Computed values

Crystal & Space group & Case & Functional & Remark & Formation energy [eV] \\
\hline
AuFe4Ti & F-43m & neutral Ti vacancy defect (v_Ti), 24-atom cell, from the pure elements & PBEsol & doubtful & 4.19 \\
Ti4LaBa3O12 & P4/mmm & neutral O vacancy defect (v_O) (site 1 of 3), 40-atom cell, from the pure elements & PBEsol & - & 5.74 \\
Al4GaIn3As8 & Pm & neutral Al vacancy defect (v_Al) (site 1 of 4), 32-atom cell, from the pure elements & optB88-vdW & doubtful: it includes the strain energy of another functional's geometry & 3.66 \\
CuSr2Ba2 & P4/mmm & neutral Cu vacancy defect (v_Cu), 30-atom cell, from the pure elements & AM05 & - & -0.48 \\
Sn6InCuAu4 & P1 & neutral Sn vacancy defect (v_Sn) (next to 4 Au and 2 Cu), 24-atom cell, from the pure elements & PBEsol & - & 1.60 \\
Sr3LaPt8 & Cm & neutral Pt vacancy (site 1 of 4), 36-atom cell, from the pure elements & PBEsol & - & 2.28 \\
Zr5Ge3N & P63/mcm & neutral Zr-on-Ge antisite defect (Zr_Ge), 36-atom cell, from the pure elements & rMS-RPBEl & doubtful: it includes the strain energy of another functional's geometry & 3.73 \\
Zn5NbZr4 & P4/mmm & neutral Zn vacancy defect (v_Zn) (site 3 of 3), 40-atom cell, from the pure elements & r2SCAN & - & 1.89 \\
Cu4RhCa & F-43m & neutral Ca vacancy defect (v_Ca), 24-atom cell, from the pure elements & r2SCAN & - & 3.03 \\
Cu3SrGe2 & P63/mmc & neutral Sr interstitial (Sr_i), 36-atom cell, from the pure elements & SOGGA & doubtful: it includes the strain energy of another functional's geometry & 1.96 \\
Al9Cu4Ni2 & P-3m1 & neutral Ni interstitial (Ni_i), 45-atom cell, from the pure elements & LDA & doubtful: it includes the strain energy of another functional's geometry & -1.09 \\
AlGa6InN8 & F-43m & neutral Ga interstitial (Ga_i), 32-atom cell, from the pure elements & LDA & doubtful: it includes the strain energy of another functional's geometry & 8.02 \\
NiCrMg6O8 & P4/mmm & neutral Ni-on-Mg antisite defect (Ni_Mg) (site 2 of 3), 32-atom cell, from the pure elements & LDA & doubtful: it includes the strain energy of another functional's geometry & 4.60 \\
Al2CuNiRu2 & P4mm & neutral Ru vacancy defect (v_Ru) (next to 8 Al, 1 Ni and 5 Ru), 24-atom cell, from the pure elements & BEEF-vdW & doubtful: it includes the strain energy of another functional's geometry & 1.22 \\
Zn8S5Te3 & Cm & neutral Te vacancy defect (v_Te) (site 2 of 3), 32-atom cell, from the pure elements & PBEsol & - & 2.33 \\
Ga5In3Se6S2 & P3m1 & neutral S-on-Se antisite defect (S_Se) (site 1 of 6), 48-atom cell, from the pure elements & r2SCAN & doubtful: it includes the strain energy of another functional's geometry & -0.25 \\
B6P2AsSb3 & P3m1 & neutral Sb interstitial (Sb_i), 48-atom cell, from the pure elements & r2SCAN & - & 7.30 \\
GaSi3C3N & Pm & neutral Ga vacancy defect (v_Ga), 32-atom cell, from the pure elements & r2SCAN & - & 5.77 \\
Co4GdB & P6/mmm & neutral Co vacancy defect (v_Co) (6-fold site), 36-atom cell, from the pure elements & r2SCAN & - & 0.90 \\
Pd6MoMg & P4/mmm & neutral Mg vacancy defect (v_Mg), 32-atom cell, from the pure elements & PBEsol & - & 3.20 \\
Ru5Nb3B2 & P4/mbm & neutral Nb-on-Ru antisite defect (Nb_Ru) (4-fold site), 40-atom cell, from the pure elements & PBEsol & - & 1.81 \\
GaSnCsF6 & P1 & neutral H at an interstitial site (H_i), 27-atom cell, from the pure elements & SCAN+rVV10 & doubtful: it includes the strain energy of another functional's geometry & 1.64 \\
B6N3P2As & P3m1 & neutral N-on-P antisite (site 2 of 2), 48-atom cell, from the pure elements & LDA & doubtful: it includes the strain energy of another functional's geometry & -1.26 \\
Cd3PbS3Se & Cm & neutral Pb vacancy defect (v_Pb) (next to 2 S and 2 Se), 32-atom cell, from the pure elements & HSE06 & doubtful: it includes the strain energy of another functional's geometry & 1.63 \\